Computed values

Within DFT-LDA, cubic GeO3Sr is found to have a unit cell dimension a of 3.763 Å.